{"compound": "Ge1 Mg1 Na2 O4", "space_group": "Pc", "system": "(10-1) slab", "method": "DFT (r2SCAN)", "surface formation energy [J/m²]": 0.98}
{"compound": "Ga2 Sc1", "space_group": "Cmmm", "method": "DFT (r2SCAN)", "B_0 [GPa]": 82}
{"compound": "Be2 Cu1 Ga1 Te4", "space_group": "I-42m", "method": "r²SCAN's bands fitted to HSE06's (with spin-orbit coupling)", "electronic band gap used (HSE06 hybrid functional, spin-orbit effects included) [eV]": 1.37}
{"compound": "Li3RhH4", "space_group": "Cmcm", "method": "HSE06+D3", "net magnetic moment μ [μ_B/atom]": 0.00}
{"compound": "V6MnSi", "space_group": "Pm-3", "method": "DFT (r2SCAN)", "modulus of rigidity (G) [GPa]": 106, "elastic modulus (E) [GPa]": 264}
{"compound": "Cu1 Li2 Sb1", "space_group": "F-43m", "method": "DFT (PBEsol)", "theoretical minimum direct band gap [eV]": 1.01}
{"compound": "Cr5 Ga1", "space_group": "Cmmm", "method": "DFT (r2SCAN)", "enthalpy of formation [eV/atom]": -0.03}
{"compound": "Ag3 Ba1 Ca1", "space_group": "Cmcm", "method": "DFT (r2SCAN)", "300 K resistivity of 8-nm-wide square nanowires from r2SCAN, corrected for spin-orbit interaction where applicable [μΩ·cm]": 25.2, "r2SCAN Drude scattering time τ of electrons at room temperature, including any SOC correction [fs]": 16.7, "electrical resistivity due to phonon scattering at 77 K in the Ziman approximation, using r2SCAN with any correction for spin-orbit interaction [μΩ·cm]": 4.09, "bare plasma frequency from the r2SCAN functional, after any correction for spin-orbit effects [eV]": 3.96, "phonon-limited TCR at room temperature (r2SCAN, including any SOC correction) [% per K]": 0.342, "ρ_max/ρ_min over directions (r2SCAN, SOC-corrected where applicable)": 1.73}
{"compound": "Bi1 Co1 O6 Te1", "space_group": "P-31c", "method": "r²SCAN+U", "ε_s": 21.4}
{"compound": "Ba3 La4 O9", "space_group": "R3", "method": "r²SCAN0", "cell volume per atom [Å3/atom]": 19.6}
{"compound": "Hg1 In4 Te3", "space_group": "P2/c", "method": "DFT (r2SCAN)", "r2SCAN superconducting gap anisotropy on the Fermi surface [%]": 27, "clean-limit coherence length (r2SCAN) [nm]": 184, "intrinsic London penetration depth calculated with r²SCAN [nm]": 98, "r2SCAN-calculated λ × mean-squared phonon energy [meV²]": 48, "logarithmic moment ω_log of the Eliashberg spectral function at the r2SCAN level [meV]": 6.5}
{"compound": "pyrite-type silicon diphosphide", "method": "DFT (r2SCAN)", "calculated density [g/cm³]": 3.19, "energy relative to competing phases [meV per atom]": 14, "cohesive energy per atom [eV/atom]": 3.96, "DOS(E_F) [per eV per atom]": 0.12}
{"compound": "calcium orthovanadate (Ca3V2O8)", "space_group": "C2/m", "method": "DD-RSH-CAM", "theoretical difference between the lowest direct and fundamental band gaps (E_dir − E_g) in DD-RSH-CAM [eV]": 0.17}
{"compound": "Ag2 Ge1 S2 Te1", "space_group": "Cmc21", "method": "r²SCAN+rVV10", "calculated density [g/cm³]": 5.36, "energy relative to competing phases [meV per atom]": 46, "cohesive energy per atom [eV/atom]": 3.37}
{"compound": "Ga4 Hg1 Sb4 Te1", "space_group": "R3m", "method": "r²SCAN+rVV10", "cell volume per atom [Å3/atom]": 29.6}
{"compound": "KGa3", "space_group": "I-4m2", "system": "(100) surface", "method": "DFT (r2SCAN)", "workfunction [eV]": 3.25}